Computed values

| crystal | case | functional | remark | binding energy of the Ru 3d5/2 photoemission line (zero at the Fermi level, calibrated using one measured line) [eV] | Ru 3d5/2 core-level shift with respect to the substrate line [eV] | Ru 3d5/2 initial-state shift vs. the substrate line [eV] | Ru 3d5/2 core-level shift from the substrate line (final-state part only) [eV] |
|---|---|---|---|---|---|---|---|
| adsorbate-free Ru(0001) | surface Ru atom (bonded to 9 Ru, and to Al of the adsorbate; level with the adsorbate-free surface's top heavy atom; one of 3 alike) beside the adsorbed product of the step AlMe2* → AlMe* + Me* (earlier: AlMe3 monomer dissociates at its bond to Me), surface concentration Γ = 0.99 nm⁻² | r2SCAN ΔSCF on r2SCAN+rVV10 geometries | its lab check passed, but had no case like this; one Me had left the Al atom beforehand, which the equation doesn't show; the product may have lower forms | 279.62 | -0.38 | -0.37 | -0.01 |